Calculated properties

B3LYP-D4/C-PCM with no outer waters gives aqueous [Fe(C3H4N2)3(H2O)3]³⁺ (octahedral, sextet, ligand bound by 3 ring N, protonated at ring N ×3; ligand, in any protonation state: imidazole) a distance from the Fe center to the ligand's coordinated ring nitrogen of 2.052 Å and a d(Fe–OH2) of 2.113 Å.